DFT results

monoclinic hafnium(IV) oxide, pair made of hafnium-site tungsten and hafnium-site yttrium (W_Hf–Y_Hf), charge -1, spin 1, about C1 symmetry, nucleus: W with 7 O at 1.99 to 2.19 Å, part of the defect and with the most spin by DD-PBE0 on HSE06 geometries => site spin magnetisation (Voronoi-cell integration) 1.493 electrons
4H-carborundum [P6₃mc, #186], silicon-site technetium (Tc_Si), 4H polytype, charge 0, spin 1/2, on the quasi-cubic site of Si, about C1 symmetry, nucleus: Si with 4 C at 1.88 to 1.90 Å, 3.04 Å from the atom with the most spin by DD-PBE0 on HSE06 geometries => site spin magnetisation (Voronoi-cell integration) 0.008 electrons